Calculated properties

AbA BcB-stacked Janus bilayer MoSSe (Se-Mo-S/S-Mo-Se), under -4% biaxial strain, stacking listed bottom to top, anions in uppercase by optB86b-vdW (remark: not checked against measurements; sensitive to the choice of valence shells) => distance from the top atomic plane of the lower layer to the bottom atomic plane of the upper layer 3.060 Å
SiC (P63mc), interstitial Li at the C core of the basal 90° Shockley partial, 4H polytype, Burgers vector 1/3⟨1-100⟩, line along ⟨11-20⟩, glide plane (0001), core structure: glide set, with the double-period reconstruction, one defect per 12.3 Å of line by r2SCAN meta-GGA (remark: not checked against measurements) => core-site defect level (+1/-1) above bulk Ev 2.09 eV
gas-phase reaction SiH(CH₃)₃ + PH₃ → CH₃Si(CH₃)₂PH₂ + H₂ by transition-state theory with Eckart tunneling on CCSD(T)//ωB97X-D3(BJ) (remark: the same calculation in ωB97M-V missed its lab check on rates) => common logarithm of the high-pressure limiting rate coefficient in cm³ molecule⁻¹ s⁻¹ at 100 °C -48.9, common logarithm of the high-pressure limiting rate coefficient in cm³ molecule⁻¹ s⁻¹ at 200 °C -41.6, common logarithm of the high-pressure limiting rate coefficient in cm³ molecule⁻¹ s⁻¹ at 300 °C -36.7, common logarithm of the high-pressure limiting rate coefficient in cm³ molecule⁻¹ s⁻¹ at 400 °C -33.1
monoclinic ZrO2 (P21/c), Hf on Zr's site next to Nb on Zr's site, charge -1, spin 1, about C1 symmetry, nucleus: Nb with 7 O at 2.11 to 2.28 Å, part of the defect and with the most spin by HSE06 hybrid DFT (remark: not checked against measurements; the sign means little, as η is near 1) => ⁹³Nb quadrupolar coupling constant (CQ) 42.2 MHz, asymmetry parameter η 0.91
single interstitial Li atom in a-Ta₃₉Al₁₄N₄₇, inserted into the largest voids, then relaxed, average over sites by r2SCAN meta-GGA (remark: a learned potential made the glass) => q_Bader(Li) at the energy minimum 0.87 e, volume of the Bader basin of Li at its resting site 3.0 Å3, on-site magnetic moment of lithium in its relaxed configuration 0 μB, shortest Li–X distance (X = any atom), relaxed geometry 1.98 Å
reaction CoCp2(g) + 10 O2(g) → Co(s) + 10 CO2(g) + 5 H2(g) by optB88-vdW//rev-vdW-DF2 (remark: this method missed its lab check, putting depositions too far uphill) => reaction energy without zero-point or thermal corrections -41.33 eV, Gibbs free energy of reaction at 200 °C and 1 bar partial pressure of each gas -43.76 eV, Gibbs free energy of reaction at 300 °C and 1 bar partial pressure of each gas -44.16 eV, Gibbs free energy of reaction at 400 °C and 1 bar partial pressure of each gas -44.58 eV
atomic I on Pt(111) by detailed balance with unit sticking on RPBE//rev-vdW-DF2 (remark: the same calculation in rev-vdW-DF2 missed its lab check on binding energies) => lg(k_des/s⁻¹) at T = 200 °C -8.6, lg(k_des/s⁻¹) at T = 300 °C -4.6, lg(k_des/s⁻¹) at T = 400 °C -1.8
orthorhombic N₅Ta₃, scandium at the tantalum position (Sc_Ta), 4c site, 6 nitrogen neighbours, average distance 2.08 Å, chemical potentials fixed at the pure-element values by HSE06 hybrid DFT (remark: a lower state may be missing; a hybrid suits this metal reservoir poorly; not checked against measurements) => defect formation energy E^f for a mid-gap Fermi level 0.47 eV, defect charge state q (EF at midgap) -2 e, defect formation energy at the valence band maximum (q = -2) 2.74 eV
zinc-blende SZn (F4̄3m, No. 216), diffusion of interstitial nickel, path: the lowest for long-range travel, charge 0 by r2SCAN meta-GGA (remark: not checked against measurements) => Em(ΔV/V0 = -1.5%, hydrostatic strain) 0.702 eV, Em(ΔV/V0 = +1.5%, hydrostatic strain) 0.695 eV, migration energy at -2% biaxial strain in the (001) plane for the most favorable orientation 0.693 eV, migration energy at +2% biaxial strain in the (001) plane for the most favorable orientation 0.680 eV, migration energy at -1% strain under uniaxial stress along [110], most favorable orientation 0.685 eV, migration energy at +1% strain under uniaxial stress along [110], most favorable orientation 0.686 eV
monoclinic HfO2(001) on amorphous SiO2, Hf atom (bonded to 6 O at 2.05 to 2.39 Å; 2.0 Å from the defect's centre; 6.3 Å into the monoclinic HfO2 from the other interface) at an O vacancy (charge 0; 5.9 Å into the monoclinic HfO2 from the interface) in a stack by PBEsol ΔSCF on HSE06 geometries (remark: atoms' shifts narrowly missed their lab check; one small model of the interface; the frozen core made Hf's shifts 21% too large in test molecules) => Hf 4f BE shift vs. the mean BE inside defect-free m-HfO₂ -0.37 eV, initial-state part of the Hf 4f XPS chemical shift, measured from the mean line position within the monoclinic HfO₂ with the defect absent 0.01 eV, Hf 4f core-level shift due to final-state effects, taking as reference the mean line inside the defect-free monoclinic HfO₂ layer -0.38 eV
AlN (P63mc), ordered alloy with Te on 1 of 8 N sites, wurtzite structure, neutral Al8N7Te cell of symmetry P3m1, in tension along [0001], other stresses relaxed by HSE06 on r2SCAN geometries (remark: the structure may change to another form before the highest stress; on a coarse k-mesh that may miss the band edges) => Eg at the highest stress reached in r2SCAN (highest filled to lowest empty state, 0 if the impurity supplies carriers) 0.46 eV
zinc-blende InP (F-43m), Ga on P's site, charge -1, spin 1/2, about C1 symmetry, nucleus: P with 4 In at 2.55 to 2.62 Å, 4.09 Å from the atom with the most spin by PBEsol on HSE06 geometries => atomic spin population (Voronoi partitioning) 0.056 electrons
bare (001) surface of C54-TiSi₂, C atom (bonded to 3 H and C; one of 4 alike) of intact adsorbed Hf(NEtMe)4, surface coverage 0.64 nm⁻² by r2SCAN ΔSCF on r2SCAN+rVV10 geometries (remark: its lab check passed, but had no case like this; the thin slab distorts; the surface is metastable, as it has a lower form; the hole is probably overscreened in this small cell) => BE(C 1s) relative to the Fermi edge with single-line experimental calibration 285.56 eV
reaction Al(C2H5)2(dmap)* → Al(C2H5)2* + dmap* on Al/Cu-terminated θ-CuAl2(101), dmap: 1-dimethylamino-2-propoxide by harmonic transition-state theory on RPBE//rev-vdW-DF2 => 200 °C forward rate constant, log10(k/s⁻¹) 4.4, 300 °C forward rate constant, log10(k/s⁻¹) 5.8, 400 °C forward rate constant, log10(k/s⁻¹) 6.8, log10(k_rev/s⁻¹) at 300 °C, per site at unit coverages 5.1, log10 of the fraction of gas-phase collisions with the surface that lead to reaction at 300 °C -13.6
amorphous In2O3, In atom (bonded to 6 O at 2.06 to 2.30 Å), defect-free, quenched sample 6 by r2SCAN meta-GGA (remark: such values missed their lab check, which had only other elements; a learned potential made the glass) => ¹¹⁵In nuclear quadrupole coupling constant (C_Q) 146 MHz, electric field gradient asymmetry parameter 0.81
(101) face of low cristobalite (SiO₂), starting from 4.9 F nm⁻², following replacement of 1.8 O nm⁻² at a ratio of 2 F per O, reaction O(surface) + 2 HF(g) → 2 F(surface) + H2O(g), surface unit cell of 1.63 nm² by HSE06//r2SCAN+rVV10 (remark: not checked against measurements) => mean energy of reaction for building up this coverage from zero -0.71 eV, mean energy change of the reaction on going from 1.2 nm⁻² to this coverage -0.74 eV
reaction Co(acac)3(g) + Si2H6(g) → CoSi2(s) + 3 CH3CCH(g) + 6 CO(g) + 15/2 H2(g), acac: acetylacetonate by r2SCAN+rVV10//rev-vdW-DF2 (remark: this method missed its lab check, putting depositions too far uphill) => reaction energy without zero-point or thermal corrections 14.91 eV, Gibbs free energy of reaction at 200 °C and 1 bar partial pressure of each gas 3.09 eV, Gibbs free energy of reaction at 300 °C and 1 bar partial pressure of each gas 1.00 eV, Gibbs free energy of reaction at 400 °C and 1 bar partial pressure of each gas -1.10 eV
reaction Ni(iPr-dad)* → Ni* + iPr-dad* on Al-terminated NiAl(100), iPr-dad: 1,4-diisopropyl-1,4-diazabutadiene by harmonic transition-state theory on r2SCAN+rVV10//rev-vdW-DF2 (remark: the same calculation in rev-vdW-DF2 missed its lab check on barriers; the saddle has no imaginary mode on a rigid slab; the barrier may be too low, as DFT didn't follow the whole path; an earlier saddle may be higher) => 200 °C forward rate constant, log10(k/s⁻¹) 3.8, 300 °C forward rate constant, log10(k/s⁻¹) 5.3, 400 °C forward rate constant, log10(k/s⁻¹) 6.4, log10(k_rev/s⁻¹) at 300 °C, per site at unit coverages 2.9
amorphous In-Ga-Zn oxide (In:Ga:Zn = 1:3:2), O atom (bonded to 1 In and 2 Ga at 1.83 to 2.12 Å), defect-free, quenched sample 8 by r2SCAN meta-GGA (remark: such values missed their lab check; a learned potential made the glass) => nuclear quadrupole coupling constant C_Q of ¹⁷O 4.93 MHz, electric field gradient asymmetry parameter 0.31
(0001) face of beta-Si₃N₄ carrying 6.0 NH₂ sites and 6.0 NH sites per nm², band of the symmetric N-H stretch of weakly hydrogen-bonded NH2 bonded to Hf and Si (the lower in wavenumber of 2 such; one mode per cell) at the reacting site after the step N-HfCl2(NH2)* + NH3 → N-HfCl(NH2)2* + HCl (earlier: HfCl4 binds at N-H and loses Cl as HCl, then NH3 replaces the grafted group's Cl with NH2, releasing HCl), 1.5 nm² supercell by r2SCAN+rVV10 (remark: the product may have lower forms) => ⟨d⟩ of the stretching bonds 1.020 Å, Cartesian interatomic force constant along the bond 38.5 eV/Å², hydrogen-bonding distance r(H···Cl) 2.34 Å
wurtzite GaN (P63mc), Zn on Ga's site next to interstitial F, charge -1, spin 1/2, about Cs symmetry, nucleus: N with 3 Ga at 1.89 to 1.94 Å, with the most spin by r2SCAN on HSE06 geometries (remark: in a test radical the isotropic part was over 25% off the all-electron value) => isotropic ¹⁴N hfcc 58.7 MHz, ¹⁴N anisotropic hyperfine constant b (A∥ = a + 2b) 38.6 MHz
AlCl dissociation step on Al-terminated Ni₂Al₃(101̄1) (AlCl(a) → Al(a) + Cl(a)) by RPBE//rev-vdW-DF2 (remark: the saddle has no imaginary mode on a rigid slab) => activation barrier relative to the adsorbed reactant 0.69 eV, transition-state energy relative to the gas-phase reactant -1.42 eV
uncoated hexagonal La₂O₃ (0001), ordered monolayer of the amine C12H27N (R-NH2 → RNH2*, R = dodecyl) by rev-vdW-DF2 (remark: this kind of calculation missed its lab check) => grafting density giving the lowest per-molecule energy (of 2.99, 3.74 and 4.99) 3.74 molecules/nm²
rearranged form of bare monoclinic HfO2(001), then modified (O replaced by 2 Cl: 0.9 per nm²), recoil ejection of HfCl from the surface, kick along the outward normal to the group HfCl as a whole, which has 4 Hf-O bonds to the surface and whose Hf lies 1.77 Å below the highest atom, 1.06 nm² cell at 0 K, one trajectory after a recoil of 20.65 eV by r2SCAN molecular dynamics (remark: may be off, as the trajectory didn't conserve energy well) => polar emission angle of HfClO₂ on clearing the surface 50 degrees, in-plane centre-of-mass kinetic energy of the HfClO₂ group as it comes free 1.40 eV, internal (rotational + vibrational) kinetic energy of the ejected HfClO₂ as it comes clear 0.45 eV, slab kinetic energy as HfClO₂ clears the surface 3.49 eV, largest slab-atom displacement at the moment the ejected HfClO₂ comes clear 0.71 Å